{"formula": "monoclinic ZrO2", "sg": "P21/c", "case": "F on O's site next to interstitial H, charge +1, spin 1/2, on the O site with 3 Zr at a mean 2.09 Å, about C1 symmetry, nucleus: Zr with 6 O at 2.11 to 2.21 Å and 1 F at 2.23 Å, with the most spin", "xc": "r²SCAN on HSE06 geometries", "remark": "not checked against measurements; this charge is never the stable one", "quadrupole coupling eQVzz/h of ⁹¹Zr [MHz]": -26.7}